DFT results

Task: estimate the MACE-MPA-0 (machine-learned potential) result for KAlSe2 (I4/mcm) (under biaxial strain of -1.2% in the (001) plane).
Answer: V/N 26.5 A^3/atom

Task: estimate the PET-OMAD-S+D3(BJ) (machine-learned potential) result for Ca2PbCl6 (P-31m) (P-31m site ordering, fraction of unlike pairs = 33%).
Answer: V/N 26.8 A^3/atom